formula, space group, system, theory, remark, result
non-crystalline In-Ga oxide of metal composition In:Ga = 3:1, -, "Ga atom (neighbours O at 1.80, 1.83, 1.86 and 2.10 Å; nearest metal In at 2.92 Å; 3.09 Å from the defect) at an O vacancy (charge +2; the missing O was bonded to 2 In and 1 Ga; nearest metals In at 2.5 Å, In at 2.6 Å, Ga at 2.9 Å, Ga at 3.1 Å and In at 3.5 Å)", HSE06 ΔSCF on r2SCAN geometries, "not checked against measurements; a learned potential made the glass; without the cell's charged background, about 0.2 eV higher per unit of positive charge", core-level Ga 2p binding-energy shift (relative to its element's mean in the defect-free film) 0.30 eV
"hydroxylated rutile SnO2(110), with 4.7 terminal OH and 4.7 bridging OH per nm², after replacing 2.3 OH per nm² by F", -, 1.29 nm² cell, r2SCAN+rVV10, sensitive to the slab's thickness, mean Bader charge before the modification (surface Sn bonded to 1 F of the added atoms) 2.60 e; mean Bader charge after the modification (surface Sn bonded to 1 F of the added atoms) 2.65 e; mean length of the intact back bonds to O before the modification (surface Sn bonded to 1 F of the added atoms) 2.078 Å; mean length of the intact back bonds to O after the modification (surface Sn bonded to 1 F of the added atoms) 2.073 Å
alpha-Al2O3, -, "Hf dopant on an Al site, charge -1, atom: Hf with 6 O at 2.03 to 2.22 Å, part of the defect", DFT-r2SCAN, -, Bader charge of Hf (ground state) 1.58 e
CdLi2Ge, #225, r2SCAN-relaxed structure, LAK + Boltzmann transport with a constant relaxation time, the same calculation in r2SCAN missed its lab check on Hall coefficients for a constant mean free path; the lattice has imaginary phonons at 295 K in one or more functionals; the mean Hall coefficient's sign depends on the scattering that is assumed, ordinary weak-field Hall coefficient at 295 K (negative if electron-like) -1.87 ×10⁻¹⁰ m³/C